First-principles data

[r2SCAN+rVV10] a shorted capacitor of polar (Pca21) HfO2 (111) between Ru(0001) electrodes, 4 cation planes thick, hcp Ru strained to fit the film, abrupt single-domain model, polarization counted from cubic fluorite (remark: not checked against measurements; rough, as the film has no bulk-like middle): P_z(mid-film structure) − P_z(cubic fluorite) at zero field = 35.8 μC/cm2, out-of-plane strain at the film centre with respect to bulk constrained to the same in-plane lattice = 0.2 %
[HSE06 hybrid DFT] polar orthorhombic (Pca21) Hf0.5Zr0.5O2 with La on 6.25% of the cation sites, Ti on 3.12% of the cation sites and compensating vacancies on 1.56% of the O sites, stress-free, one quasi-random Zr15Hf14La2TiO63 cell: mean static k value at fixed strain = 25.1, low-frequency dielectric constant along [100], the long axis, at constant strain = 21.6, b-axis static k value at fixed strain = 26.2, ε_33^S (static, polar axis c) = 27.5
[r2SCAN meta-GGA] beta-silicon nitride, complex formed by a C atom occupying a Si lattice site and an O atom occupying a N lattice site, charge -2, C1 symmetry, atom: the defect's C, with 2 N and 1 Si as neighbours: Einstein wavenumber ν̃_E in the stiffest direction with the remaining atoms held fixed = 915 cm-1, ν̃_E (intermediate-stiffness axis, all other atoms fixed) = 834 cm-1, lowest principal Einstein frequency of the atom with the rest of the lattice held fixed = 443 cm-1
[HSE06 on r2SCAN+rVV10 geometries] titanium-doped zinc blende Al₀.₆₇Sc₀.₃₃N, 6.25% of cation sites, with vacancy compensation on 2.08% of cation sites, unstressed, disorder represented by a single Al₂₈Sc₁₆Ti₃N₄₈ quasirandom cell (remark: this method missed its lab check): theoretical E_gap (counting any defect levels) = 2.66 eV
[r2SCAN meta-GGA] α-quartz silicon dioxide (P3₂21), complex formed by a B atom occupying a Si lattice site and a C atom occupying an O lattice site, charge +1, C1 symmetry, local vibrational mode: the 3rd highest of 4 (remark: its lab check passed, but had no case like this): Δω_harm (¹¹B→¹⁰B at defect B) = 24.8 cm-1, ¹²C→¹³C isotope shift of the harmonic frequency for the defect's C atom = -2.7 cm-1
[DFT (PBEsol)] polar orthorhombic HfO₂ with Sn substituting for 6.25% of the cations, single-domain (111) epitaxial film at +2% in-plane biaxial strain, single Hf₃₀Sn₂O₆₄ SQS, 1 ∥ long axis, 3 ∥ polarization defined relative to the fluorite phase (remark: not checked against measurements): piezoelectric coefficient e33 = -1.86 C/m2, piezoelectric coefficient e31 = -3.29 C/m2, piezoelectric coefficient e32 = -1.95 C/m2, piezoelectric coefficient e15 = -0.55 C/m2, piezoelectric coefficient e24 = 0.54 C/m2
[PBEsol ΔSCF on r2SCAN+rVV10 geometries] adsorbate-free Si(100) with buckled Si-Si dimers in a p(2×2) arrangement, surface Si atom (bonded to 3 Si, and to Hf of the adsorbate; 0.3 Å below the adsorbate-free surface's top heavy atom) beside the adsorbed product of the step Hf(NEtMe)4 → Hf(NEtMe)3* + NEtMe*, θ = 0.85 nm⁻² (remark: its lab check passed, but had no case like this; the product may have lower forms): Si 2p3/2 core ionization energy (relative to the vacuum level of the surface with no adsorbate, calibrated using one experimental peak) = 104.11 eV, ΔE_B(Si 2p3/2) relative to the substrate line = -0.23 eV
[DD-r2SCAN] corundum (aluminum oxide), Rh atom occupying an Al lattice site, N↑ − N↓ equivalent to 1 μB at q = -3 and 0 μB at q = -4 (remark: one charge is never the lowest (negative U); an unsure charge correction; such values missed their lab check): free-to-bound emission linewidth at 0 K (hole capture in charge state -4) = 0.62 eV
[PBE0-D3(BJ)/SMD//B3LYP-D4] aqueous cleavage of the Sb-O bond of Sb(OH)2-OSb(OH)2 (a cluster model of the native oxide of a III-V compound of Sb) by H2O2 (keeping its O-O bond), plus 3 explicit H2O, etchant conc. 1 M, proceeding associatively (remark: this method missed its lab check): free energy of the pre-reaction complex with respect to the isolated reactants at 25 °C = 11.7 kJ mol⁻¹, G_rel of the 1st TS (Sb–O formation with 2-fold H transfer, 25 °C, separated reactants as reference) = 60.6 kJ mol⁻¹, Gibbs free energy of the intermediate (adduct) relative to the separated reactants at 25 °C = 24.9 kJ mol⁻¹, relative free energy of the product complex (PC) at 25 °C, with the sum of the isolated reactants set to zero = 21.0 kJ mol⁻¹
[r2SCAN+rVV10] polar orthorhombic (Pca21) HfO₂ with La on 6.25% of the cation sites and compensating vacancies on 1.56% of the O sites, film orientation (001), +2% biaxial strain, Hf₃₀La₂O₆₃ simulation cell, one quasi-random structure (remark: not checked against measurements): cell length a = 5.369 angstrom, unit-cell parameter b = 5.144 angstrom, c lattice parameter = 5.033 angstrom
[HSE06 on r2SCAN+rVV10 geometries] HfO₂ with the antipolar Pbca structure, cell relaxed to zero stress: theoretical E_gap = 6.07 eV
[B2GP-PLYP-D3(BJ)//ωB97X-D3(BJ)] reaction OsI₄(g) + e⁻ → OsI₃(g) + I⁻(g) (remark: not checked against measurements): thermodynamic threshold (T = 0 K) = -0.27 eV